Computed values

We ran DFT (PBE) on a Si-on-Ga substitution in indium gallium aluminum nitride (In2GaAlN4) [I-4] (1 in 4) and found that its calculated energy of the lowest unoccupied state relative to the highest occupied state is 0.000 eV.
We ran optB88-vdW on a neutral Mo vacancy defect in tungsten molybdenum telluride (WMoTe4) [P-6m2] (24-atom cell) and found that its calculated energy of the lowest unoccupied state relative to the highest occupied state is 0.000 eV.
We ran rev-vdW-DF2 on a neutral Te vacancy defect (site 6 of 7) in Mo4SeTe7 [Pm] (24-atom cell) and found that its calculated energy of the lowest unoccupied state relative to the highest occupied state is 0.034 eV.
When Cd4HgSe2Te3 [Imm2] is calculated with DFT (PBEsol), the calculated energy of the lowest unoccupied state relative to the highest occupied state is 0.099 eV.
We ran PBE+D3(BJ) on a Sn-on-In substitution in chalcopyrite copper indium diselenide (under +1.5% of biaxial strain in the (001) plane, 25% Sn) and found that its calculated energy of the lowest unoccupied state relative to the highest occupied state is 0.000 eV.
We ran rev-vdW-DF2 on a neutral Hf-on-Zr antisite in hafnium zirconium selenide (Hf2ZrSe6) [P-3m1] (36-atom cell) and found that its calculated energy of the lowest unoccupied state relative to the highest occupied state is 0.128 eV.
We ran PBE0 on Ag substituting for Be (site 1 of 3) in Be3ZnTe4 [R3m] (1 in 12) and found that its calculated energy of the lowest unoccupied state relative to the highest occupied state is 0.000 eV.
When a neutral As-on-Sb antisite (site 1 of 3) in In6AsSb5 [P-4m2] (24-atom cell) is calculated with DFT-LDA, the calculated energy of the lowest unoccupied state relative to the highest occupied state is 0.000 eV.